DFT results

Ag3Zn6Al in P21/m
functional: r2SCAN
formation energy from the elements: 0.0 eV per atom

Ag2HgSnF8 in P2/m, no. 10
functional: r2SCAN
mean atomic volume: 16 Å³ per atom